Simulation summary

Within DFT-r2SCAN, trigonal Hf₆CN₂ (space group No. 162) is found to have a shear modulus of 46 GPa and a Young's modulus of 127 GPa.
cubic ordered ZnSe₀.₇₅S₀.₂₅ (space group No. 215) was studied in DFT-HSE06, where its formation energy equals -0.89 eV per atom.